First-principles data

According to mBEEF, a La$_{2}$RuPd(110) slab (space group Fm-3m, no. 225) (12.6 Å film) has a calculated band gap of 0.0 eV.